First-principles data

When substitutional Ag on the Si site in 4H-SiC (4H polytype, hexagonal (h) Si site, charge -1, 2 unpaired electrons) is calculated with DFT-r2SCAN (remark: rough, as its electronic state depends on the k-points; the force constants are rough; sensitive to a small gap between the defect's levels), the k_stretch(Ag–C) for the nearest C is 7.9 eV/Å², the Ag–C stretching force constant for the 2nd to 3rd nearest C atoms is 6.4 eV/Å² and the Ag–C stretching force constant for the 4th nearest C atom is 5.6 eV/Å².